## NbCrCN in P4/mmm, No. 123, neutral point defect Cr(Nb), 32-atom cell, μi = μi(pure element)
HSE06 hybrid DFT results
remark: doubtful: it includes the strain energy of another functional's geometry
defect formation enthalpy ΔHf: 1.26 eV